Computed values

trigonal TaMo2Se4Te2 (P3m1) by rev-vdW-DF2 -> atomic volume 23.0 Å³ per atom
orthorhombic Co4Cu3Ni (Immm) by EAM (force field) -> atomic volume 11.3 Å³ per atom
trigonal TiWNbC3 (P3m1) by r2SCAN -> E_f -0.56 eV/atom
Ni3RhPt4 (I4/mmm) by PBEsol -> ρ 16.59 g/cc, ⟨dNN⟩ 2.647 Å, cell parameter a 5.353 Å, c-axis length 7.401 Å, ⟨dNN⟩ (Rh site, 12-fold coordination) 2.657 Å